a mean-field microkinetic model on rev-vdW-DF2 (worse than guessing on published processes) predicts that the NbSi2 film grown by thermal ALD from successive NbF5, SiHCl3 and H2 exposures, in that order, on Si-terminated NbSi2(10-12) (doses: 10 Pa for 2 s then 100 Pa for 10 s then 100 Pa for 10 s, with 5 s purges) (remark: this model missed its lab check; some by-products' volatility is assumed; saturation is unsure, as dense layers rebuild the surface; no growth of NbSi2; that may be false, as this functional puts deposition too far uphill) has a net areal density of Nb atoms added per cycle at 100 °C of 0.00 atoms/nm², a net areal density of Si atoms added per cycle at 100 °C of 0.00 atoms/nm², a net areal density of Nb atoms added per cycle at 200 °C of 0.00 atoms/nm², a net areal density of Si atoms added per cycle at 200 °C of 0.00 atoms/nm², a net areal density of Nb atoms added per cycle at 300 °C of 0.034 atoms/nm² and a net areal density of Si atoms added per cycle at 300 °C of 0.020 atoms/nm².